crystal & symmetry & system & method & result \\
\hline
YVO$_{3}$ & No. 74 & under uniaxial strain of -2% in the [010] direction & CHGNet 0.3.0 (machine-learned potential) & energy relative to the unstrained cell 1.484 meV/atom; uniaxial stress, positive in tension -1.894 GPa \\
CuGaO2 & P3m1 & +0.5% biaxial strain in the (0001) plane & PBE+D3(BJ) & density of states within about 0.4 eV of the Fermi level 0.388 states/eV per atom; spin polarisation near the Fermi level -18.56 %; largest spin moment on one atom 0.267 μB \\
Sr2AlNbO6 & P4/mmm & - & HSE06@PBE & calculated smallest direct gap 3.100 eV \\
WMoN2 & Pmma & +1% uniaxial strain along [010] & SevenNet-l3i5 (machine-learned potential) & energy relative to the unstrained cell 1.049 meV/atom; uniaxial stress, positive in tension 3.217 GPa \\